Computed values

Mg4ZnO5 (space group I4/m) by HSE06+BSE -> refractive index at 589 nm with excitons 1.858
MgZnAl4O8 (space group R3m) by HSE06+BSE -> refractive index at 589 nm with excitons 1.778
tetragonal strontium metatantalate (space group P4/mmm, tetragonal) by HSE06+BSE -> refractive index at 589 nm with excitons 2.309
trigonal LuO₆Y₃ (space group P3m1, trigonal), keeping the La₃LuO₆ lattice by HSE06+BSE -> refractive index at 589 nm with excitons 2.159